Crystal, Case, Functional, Remark, Result
adlayer of atomic Ru on Ru(101̄5), surface cell area 1.35 nm², r²SCAN+rVV10//rev-vdW-DF2, not checked against measurements, "average formation energy per adsorbate with respect to solid Ru, 0.7 adsorbates/nm² 0.42 eV; average formation energy per adsorbate with respect to solid Ru, 5.9 adsorbates/nm² 0.06 eV; average formation energy per adsorbate with respect to solid Ru, 8.9 adsorbates/nm² 0.04 eV; average formation energy per adsorbate with respect to solid Ru, 17.7 adsorbates/nm² 0.04 eV"
a-In–Ga–Zn–O with cation ratio In:Ga:Zn = 1:2:1, "O atom (bonded to 1 In and 2 Zn at 1.90 to 2.05 Å), quenched, defect-free, sample ID 1", r²SCAN with semicore states, such values missed their lab check; a learned potential made the glass, NQCC C_Q for ¹⁷O 3.88 MHz